{"formula": "AlCl3", "sg": "C2/m", "case": "sheet, 1 layer", "xc": "PBE+D3(BJ)", "E_vac − E_CBM [eV]": 2.38}
{"formula": "Ga2Al2BP5", "sg": "Cm", "case": "neutral P-on-Ga antisite (site 2 of 2), 30-atom cell", "xc": "PBE", "calculated maximum bandgap in the neighbourhood of the Fermi energy [eV]": 0.674, "calculated electronic gap between occupied and empty levels [eV]": 0.000}